At the LAK level, the point defect Ge_{In} in Al1 In2 Sc3 [No. 123] (1 in 8) shows a DOS within ~0.4 eV of E_F of 0.730 states/eV per atom.
At the PBEsol level, the (100) facet of Al1 N1 Ti1 [No. 119] (8.3 Å film) shows a DOS within ~0.2 eV of E_F of 0.636 states/eV per atom.
According to r²SCAN+D3(BJ)-ATM, a vanadium-for-hafnium substitution in tetragonal hafnium dioxide (1 in 16) has a substitution energy E_sub of 3.94 eV.
According to HSE06, the (010) facet of Ge1 Ni1 Ta2 [No. 11] (3.6 Å film) (remark: doubtful: it includes the strain energy of another functional's geometry) has a γ_surf of 2.41 J/m².